First-principles data

GGA-PBEsol predicts that gamma-zirconium monohydride (+2.25% shear strain between [001] and [100]) has a mean NN distance of 2.022 angstrom, a shortest bond length from Zr to its first coordination sphere of 2.021 angstrom and a longest center-to-vertex distance in the Zr coordination polyhedron of 2.030 angstrom.
GGA-PBEsol gives Be2BaN2 (space group I4/mcm) (on the lattice of SrBe2N2) a mean NN distance of 1.871 angstrom and an average distance from the Ba site to its 16 nearest neighbors of 2.844 angstrom.
GGA-PBEsol predicts that defect chalcopyrite zinc thiogallate (on the lattice of CdGa2S4) has a mean NN distance of 2.313 angstrom and an average distance from the Zn site to its 4 nearest neighbors of 2.381 angstrom.
GGA-PBEsol gives nickel diarsenide (space group Pa-3) (on the lattice of PtAs2) a mean NN distance of 2.488 angstrom and an average distance from the Ni site to its 6 nearest neighbors of 2.488 angstrom.
GGA-PBEsol gives tantalum arsenide (space group I41md) (on the lattice of TaP) a mean NN distance of 2.515 angstrom and an average distance from the As site to its 6 nearest neighbors of 2.517 angstrom.
GGA-PBEsol predicts that Ag2NbTa (space group P4/mmm) (on the lattice of TaNbRu2) has a mean NN distance of 2.729 angstrom and an average distance from the Ag site to its 13 nearest neighbors of 2.873 angstrom.
GGA-PBEsol predicts that gallium sesquisulfide (space group R-3c) (remark: doubtful) has a mean NN distance of 2.382 angstrom.
GGA-PBEsol gives boron arsenate (space group I-4) (on the lattice of BPO4) a mean NN distance of 1.506 angstrom and an average distance from the As site to its 4 nearest neighbors of 1.709 angstrom.
GGA-PBEsol predicts that Zn5Sr (space group P6/mmm) (on the lattice of LaZn5) has a mean NN distance of 2.688 angstrom and an average distance from the Sr site to its 18 nearest neighbors of 3.302 angstrom.
GGA-PBEsol gives VNbN2 (space group P-6m2) (on the lattice of HfNbN2) a mean NN distance of 2.206 angstrom and an average distance from the V site to its 6 nearest neighbors of 2.189 angstrom.
GGA-PBEsol gives gamma-titanium aluminide (+3% biaxial strain in the (001) plane, other dimensions held) a mean NN distance of 2.866 angstrom, a shortest bond length from Ti to its first coordination sphere of 2.866 angstrom and a longest center-to-vertex distance in the Ti coordination polyhedron of 2.882 angstrom.
GGA-PBEsol gives CdHgSeTe (space group Pmm2) (on the lattice of HgZnSeTe) a mean NN distance of 2.604 angstrom and an average distance from the Cd site to its 4 nearest neighbors of 2.630 angstrom.
GGA-PBEsol gives ScInN2 (space group R-3m) (+3.6% shear strain between [0001] and [1-100]) a mean NN distance of 2.229 angstrom, a shortest bond length from In to its first coordination sphere of 2.265 angstrom and a longest center-to-vertex distance in the In coordination polyhedron of 2.344 angstrom.
r²SCAN gives Ta2NbN3 (space group R32) (+3.6% biaxial strain in the (0001) plane, other dimensions held) a mean NN distance of 2.267 angstrom, a shortest bond length from N to its first coordination sphere of 2.264 angstrom and a longest center-to-vertex distance in the N coordination polyhedron of 2.284 angstrom.
GGA-PBEsol gives B3N2P (space group I-4m2) (on the lattice of B3N2As) a mean NN distance of 1.708 angstrom and an average distance from the P site to its 4 nearest neighbors of 1.902 angstrom.
GGA-PBEsol gives niobium dihydride (space group Fm-3m) (on the lattice of VH2) a mean NN distance of 1.803 angstrom and an average distance from the Nb site to its 8 nearest neighbors of 1.803 angstrom.